The (0 2 1) face of Ca1 Ge4 O12 Y2 (Cmme) was studied in r²SCAN+rVV10, where its ionisation energy equals 6.44 eV.
Within DFT-HSE06, strontium gallium telluride (SrGa2Te4) (Cccm) is found to have a lattice contribution to the thermal conductivity at 300 K, maximum over all directions (Boltzmann transport, HSE06) of 2.12 W/(m K).
potassium telluride (K5Te3) (I4/m) (wavelength: 850, thickness: 1500, diameter: 30, bias: 3, gap: HSE06, bands: hse06, hole mobility: 1.5) was studied in a device simulation on DFT inputs (remark: with an input set by hand), where its μh (photodiode) equals 1.5 cm²/Vs.
The (1 1 2) face of intermetallic NbPd7 (I4/mmm) was studied in DFT-r2SCAN, where its workfunction equals 4.71 eV.
Nd2 O2 Te1 (I4/mmm) was studied in DFT-HSE06 (remark: 4f levels left out), where its calculated smallest direct gap equals 2.97 eV and its calculated fundamental gap including spin–orbit effects equals 2.15 eV.
Ba1 Cl1 N3 (P21/m) was studied in G0W0@r²SCAN (with r²SCAN's spin-orbit coupling added), where its calculated Eg^dir (G0W0+SOC) equals 7.22 eV and its calculated offset of the smallest direct gap above the band gap in G0W0 with SOC equals 0.16 eV.
Tb2Mg3Ni2 (Cmmm) was studied in isotropic Eliashberg theory in r²SCAN, where its r2SCAN-based isotropic Migdal–Eliashberg critical temperature corrected for spin-orbit interaction where applicable equals 0.3 K.
Within DFT-r2SCAN, the (100) surface of YAlGeO5 (Pbam) is found to have an E_surf of 1.56 J/m².
CsCl-type PdAl was studied in DFT-r2SCAN, where its crystallographic density Dx equals 7.80 g/cc, its E_hull (compound itself excluded from the hull) equals 35 meV per atom, its cohesive energy (E_coh) equals 4.74 eV atom⁻¹ and its N(EF) equals 0.30 per eV per atom. Measurements on PdAl (Pm-3m) find a density of 7.812 g/cm³ (cubic, phase stable above 1128 K, X-ray).
Within r²SCAN+DMFT at 600 K with a fixed double counting, cobalt germanide (Co2Ge) (Pnma) (remark: with mostly assumed scattering) is found to have an electronic thermal conductivity κe in the paramagnetic state at 600 K from DMFT of 14.8 W/(m K).
Within DFT-r2SCAN, the (1 1 0) face of A15 Nb3Te is found to have an E_surf of 1.59 J/m².
Within DFT-r2SCAN, intermetallic Ti4TaOs (C2/m) is found to have a crystallographic density Dx of 9.52 g/cc, an E_hull (compound itself excluded from the hull) of 14 meV per atom, a cohesive energy (E_coh) of 6.08 eV atom⁻¹ and a N(EF) of 1.03 per eV per atom.
Within Meep, on r²SCAN, CsCl-type InTe is found to have a 193 nm extinction ratio as a wire-grid polarizer of 11.8 dB and a 193 nm transmittance as a wire-grid polarizer of 28 %.
Within DFT-HSE06, BiO2 (C2/c) is found to have a magnetization M of 0.00 μB/atom.
Within r²SCAN+rVV10, intermetallic PuBi2 (Cmcm) is found to have a largest local moment of 5.26 μB, a magnetization of 0.00 T, an absolute spin polarisation at the Fermi level of 0.00 % and a ferromagnetic stabilization energy relative to the lowest competing magnetic order of -51 meV per magnetic atom.
Within DFT-HSE06, O7 P2 Si1 (P63/m) is found to have a calculated band gap of 8.19 eV.
The (1 0 0) face of olivine-type Mg2GeS4 was studied in r²SCAN+rVV10, where its ionisation energy equals 6.83 eV.
intermetallic CaMgPd (Pnma) was studied in phonons alone in r²SCAN, at 300 K, where its electron λ_mfp (300 K, r2SCAN) equals 17.5 nm.
Within DFT-HSE06, bismuth indium telluride (BiInTe) (Pnma) is found to have a heat of formation of -0.31 eV atom⁻¹.
Within r²SCAN, for the best-conducting or the mean polarisation, Sc2ZnN (P63/mmc) (remark: above a zero of ε1 at 2.11 eV that is too damped to count) is found to have a ħω_p of the lowest plasmon (most conductive polarisation or polarisation average) of 13.33 eV.
ordered Sr0.2Ca0.8O (C2/m) was studied in r²SCANh, where its total (electronic + ionic) dielectric constant equals 14.7.
strontium molybdenum oxide (SrMo5O8) (P21/c) was studied in DFT-r2SCAN, where its shear modulus G equals 96 GPa and its Young's modulus equals 245 GPa.
Within DFT-r2SCAN, AlB2-type ZrB2 is found to have a shear modulus G of 239 GPa and a Young's modulus of 540 GPa. In experiments on it, the shear modulus is 221 GPa and the Young's modulus is 524 GPa (ceramic, 298 K, extrapolated to zero porosity).
Within r²SCAN+rVV10, the (1 1 0) face of Rb2 Se4 Te1 (C2/m) is found to have an ionisation energy of 3.80 eV.